First-principles data

amorphous InGaZnO4 of low density (5.53 g/cm³), O atom (bonded to 2 In, 1 Ga and 1 Zn at 1.89 to 2.26 Å), defect-free, quenched sample 8; r2SCAN with semicore states (remark: such values missed their lab check; a learned potential made the glass; the sign means little, as η is near 1); C_Q (e²qQ/h) of ¹⁷O: 2.78 MHz